First-principles data

Compound & Space group & Functional & ΔH$_f$ [eV/atom] \\
\hline
rhombohedral TaPd & R$\bar{3}$m & DFT-r2SCAN & -0.1 \\